At the r2SCAN meta-GGA level, LaScAu2Ga2 (space group C2/m) shows a volume per atom of 21.0 Å3/atom.
At the r2SCAN meta-GGA level, Be4Te3Se (space group Amm2) (+1% biaxial strain in the (010) plane) shows a strain energy per atom of 1.449 meV per atom and a half-trace of the in-plane stress tensor (compression negative) of 1.031 GPa.
At the DFT (PBEsol) level, HfTa3Si2 (space group Fmm2) shows a lowest zone-centre optic mode frequency (negative when imaginary) of 107.5 1/cm, an electron-phonon coupling strength λ of 0.415 and a conduction-electron mean free path at room temperature of 4.592 nm.
According to SevenNet-l3i5 (machine-learned potential), PtAg3 (space group Pm-3m) has a volume per atom of 17.3 Å3/atom.
According to DFT-LDA, TiZnGa (space group P-6m2) has a volume per atom of 14.3 Å3/atom.
According to HSE06 hybrid DFT, BaPtF6 (barium hexafluoroplatinate) (space group R-3m) has a calculated minimum direct energy gap of 4.821 eV.
At the mBEEF level, TaVNbRu (space group P4mm) shows an E_form of -0.25 eV/atom.
At the r2SCAN meta-GGA level, MgZn2In2O6 (space group R3m) (+1% biaxial strain in the (11-20) plane) shows a volume per atom of 12.8 Å3/atom.
According to DFT (PBEsol), PdAuZn (space group I4mm) has a lowest zone-centre optic mode frequency (negative when imaginary) of 97.55 1/cm.
At the SOGGA11 level, Ca10CuAg (space group I4/mmm) (biaxially strained by +2.4% in the (110) plane) shows a N(E) within ~0.4 eV of EF of 1.087 states/eV per atom, a strain energy per atom of 4.321 meV per atom and a half-trace of the in-plane stress tensor (compression negative) of 0.830 GPa.
At the EAM (force field) level, MoAu8 (space group I4/mmm) shows a c44 of 41.11 GPa, a Poisson's ratio from the Hill-averaged bulk and shear moduli of 0.420, a longitudinal sound speed in the polycrystalline material of 3.297 km/s, a transverse elastic wave velocity in the polycrystal of 1.227 km/s and a Debye temperature from elastic constants of 161.0 K.
According to HSE06 hybrid DFT, Ba2CdIn (space group Fm-3m) has an E_form of -0.39 eV/atom.
According to r2SCAN meta-GGA, Sc8Se7S5 (space group C2) has a unit cell dimension a of 10.56 Å, a unit-cell edge length b of 7.657 Å, a lattice parameter c of 12.51 Å, a D_calc of 3.875 g/cm^3, an average nearest-neighbor distance of 2.609 Å and a conventional unit cell angle β of 114.6 degrees.
At the HSE06 hybrid DFT level, CrCdGaF6 (space group P312) (remark: without LO-TO splitting) shows a highest optical phonon frequency at Γ of 510 1/cm.
According to LDA (VWN), NaLiNb2S4 (space group P-3m1) has a harmonic mean of the directional hole effective masses of 0.605 m_0.
According to HSE06 hybrid DFT, CsBi2F7 (space group Cmmm) (+1.5% uniaxial strain along [001]) has a calculated minimum direct energy gap of 4.808 eV, a strain energy per atom of 1.862 meV per atom and a uniaxial stress (tension positive) of 1.980 GPa.